Task: estimate the HSE06 on r2SCAN+rVV10 geometries result for Gd-substituted m-phase HfO₂ (P21/c) with a Gd cation fraction of 12.5% and a compensating O-vacancy fraction of 3.12% (coherent with the (001) plane of the polar phase at +2% biaxial strain, in its own most stable orientation, one SQS supercell (Hf₂₈Gd₄O₆₂)) (remark: not checked against measurements; 4f levels left out).
Answer: highest occupied energy level vs. that of the ferroelectric Pca2_1 film, aligned on the anions 0.04 eV and conduction-band-minimum shift from the polar Pca21 film's value, anion-aligned -0.01 eV

Q: What does optB88-vdW//rev-vdW-DF2 give for the decomposition of chemisorbed or physisorbed CH₂CHCHC to surface-bound CHCHCHC and H on Al/Ru-terminated RuAl(110) (remark: not checked against measurements)?
A: The energy change of the surface reaction, each species adsorbed on its own is -0.33 eV.

Task: estimate the r2SCAN ΔSCF on HSE06 geometries result for an O atom (bonded to 2 Si at 1.62 to 1.68 Å with an angle of 124°; 2.6 Å from the defect's centre; 1.5 Å into the amorphous SiO2 from the interface) at an O vacancy (charge 0; 1.8 Å into the amorphous SiO2 from the interface) in a stack of SiO2 on Si0.75Ge0.25(001) strained to Si (remark: atoms' shifts narrowly missed their lab check; one small model of the interface; the alloy is an ordered stand-in).
Answer: O 1s chemical shift relative to the same atom in the absence of the defect -0.34 eV

Q: What does transition-state theory on r2SCAN+rVV10 with PBEsol's prefactor give for a single P adatom on Ru(10-10) (remark: this method missed its lab check on barriers; the slab's magnetism may be an artefact)?
A: The rate constant k_hop(25 °C) per path, easiest direction is 9.8 s⁻¹, the rate constant k_hop(100 °C) per path, easiest direction is 2200 s⁻¹, the rate constant k_hop(250 °C) per path, easiest direction is 1.1e+06 s⁻¹ and the rate constant k_hop(400 °C) per path, easiest direction is 3.3e+07 s⁻¹.

Q: What does HSE06 ΔSCF on r2SCAN geometries give for an In atom (with a share of the trapped electrons; neighbours O at 2.09, 2.38, 2.38, 2.39 and 2.48 Å; nearest metal Zn at 2.75 Å; 2.98 Å from the defect) at interstitial H (charge -1; as a hydroxyl; nearest metals Zn at 2.4 Å, Zn at 2.5 Å, Zn at 2.8 Å, Zn at 2.8 Å and Zn at 2.8 Å) in amorphous oxide of In and Zn in the atomic ratio 1:1 (remark: not checked against measurements; a learned potential made the glass; it may ionize in a larger cell; metals trap two of the electrons, and in HSE06 such forms are almost never as stable as charge +1; without the cell's charged background, about 0.2 eV higher per unit of positive charge)?
A: The In 3d core-level binding energy shift relative to the In average in the defect-free film is -0.70 eV.

Task: estimate the r2SCAN result for Bi on Si's site in HfSiO4 (I41/amd).
Answer: number of unpaired electrons in the -5 charge state 0.0, Bi site-projected magnetic moment inside the PAW augmentation sphere, defect charge -2 0.42 Bohr magnetons and Bi site-projected magnetic moment inside the PAW augmentation sphere, defect charge -4 0.37 Bohr magnetons

Task: estimate the rev-vdW-DF2//r2SCAN+rVV10 result for the reaction O-AlBr2* + NH3 → O-AlBr(NH2)* + HBr (co-reactant's ligand exchange; following O-H* + AlBr3 → O-AlBr2* + HBr; the grafted Al is bonded to one O and one OH of the surface) on (101)-oriented alpha-cristobalite SiO₂ with a silanol number of 4.9 OH/nm2 (all single silanols) (A_cell = 1.63 nm²) (remark: not checked against measurements; other bonds change too).
Answer: energy of reaction ΔEr (reactants and products both separated) -0.67 eV

Q: What does r2SCAN molecular dynamics give for the recoil ejection of AlH from the surface of pristine Al(111) after an uptake of 14.5 H atoms nm⁻² (outward-normal kick to AlH (3× Al-H surface bonds, Al at −1.58 Å relative to the highest atom), 0.83 nm² cell area, 0 K, one trajectory, 4.146 eV recoil, fragment comprising the kicked atoms and ligands that remained bound to them, less any that dissociated)?
A: The rise of the departing fragment at 116.72 fs is 3.52 Å and the rise of the departing fragment at 141.55 fs is 4.00 Å.

Q: What does LAK on r2SCAN geometries give for an O atom (bonded to 3 Ga and 1 Zn at 1.95 to 2.02 Å) in amorphous oxide with a metal composition of In:Ga:Zn = 1:4:1 (defect-free, melt-quenched sample 6) (remark: such values missed their lab check; a learned potential made the glass)?
A: The ¹⁷O QCC (C_Q) is -1.87 MHz.

Task: estimate the RPBE//r2SCAN+rVV10 result for the reaction GaCH3(g) + NH2* → NH(GaH(CH3))* (insertion in a surface bond) at a surface In atom on H/InN(0001), with the reaction site excluded from the H coverage (0.75 ML H coverage, H on an adjacent In, 1.30 nm² surface cell) (remark: not checked against measurements; the surface rearranged as it relaxed).
Answer: reaction energy from separated reactants to product -0.87 eV

Task: estimate the r2SCAN result for Zn at a substitutional site paired with a F interstitial defect in elemental silicon (total magnetic moment 2 μB for q = +1 and 1 μB for q = 0) (remark: the spin is unsure; one charge would lose its carrier to a band; such values missed their lab check).
Answer: 1D effective phonon energy ħΩ, charge +1, +1/0 CCD 11 meV, Franck–Condon energy EFC in final charge state 0, from the ground-state geometry of initial charge state +1 0.08 eV, Huang-Rhys parameter for charge state 0, from the relaxed geometry of charge state +1 6.1 and 1D effective phonon energy ħΩ, charge 0, +1/0 CCD 14 meV

Task: estimate the r2SCAN+rVV10 result for N-adsorbed Nb(110) (θ = 9.8 N/nm², initially adsorbate-free surface) (0.92 nm² slab cell) (remark: a rebuilt layer, which a real surface needn't reach).
Answer: mean Bader charge before the modification, lifted surface Nb bonded to 2 N of the added atoms -0.10 e, average Bader charge after modification on lifted surface Nb bonded to 2 added N 0.66 e, Nb–Nb distance prior to modification, averaged over the intact back bonds of a lifted surface Nb that ends up bound to 2 added N 2.838 Å and average length of the intact Nb–Nb back bonds after surface modification, for a lifted surface Nb bonded to 2 added N 2.994 Å

Q: What does r2SCAN+rVV10 give for OH on the bare silver (111) surface (molecular adsorption, coverage 0.87 nm⁻²)?
A: The total Bader charge summed over the adsorbate atoms, net of nuclear charge is -0.61 e, the work function change upon adsorption is -0.19 eV and the adsorbate magnetic moment, Hirshfeld spin analysis, magnitude is 0.00 Bohr magnetons.

Task: estimate the PBEsol on HSE06 geometries result for Ag at the Zn position paired with a Zn vacancy in zinc monoxide (charge -2, spin 1/2, about Cs symmetry, nucleus: O with 3 Zn at 1.92 to 1.97 Å and 1 Ag at 2.07 Å, 2.07 Å from the atom with the most spin).
Answer: ¹⁷O isotropic hyperfine coupling constant -6.07 MHz, ¹⁷O dipolar hyperfine coupling T (A∥ = a_iso + 2T) -13.2 MHz, nuclear quadrupole coupling constant of ¹⁷O -1.21 MHz and integrated spin magnetization in the atom's Voronoi volume 0.082 electrons

Q: What does RPBE give for copper at a Σ5 (001) twist grain boundary in face-centered cubic iridium (GB solute coverage = 1.35 atoms nm⁻²) (remark: the same calculation in r2SCAN missed its lab check)?
A: The solute segregation energy from its most stable site in bulk Ir to the most favourable segregation site (negative for exothermic segregation) is -0.30 eV.

Q: What does PBEsol ΔSCF on r2SCAN+rVV10 geometries give for a surface O atom (bonded to Si, and to Si of the adsorbate; level with the adsorbate-free surface's top heavy atom) beside the adsorbed product of the step O-H* + SiH3(NiPr2) → O-SiH3* + HNiPr2 on 4H-SiC(0001), with one OH on each top Si atom (coverage 1.02 per nm²) (remark: its lab check passed, but had no case like this; an idealized termination; the product may have lower forms)?
A: The O 1s BE (vs. E_vac of the adsorbate-free surface, one-point calibration to experiment) is 536.46 eV.